ordered CdSnAs1.5P0.5 (space group Fmm2) | DFT-HSE06 (remark: doubtful: it includes the strain energy of another functional's geometry) | E_mix (ref. CdSnAs2 and CdSnP2, both P-4m2) 2.504 meV per atom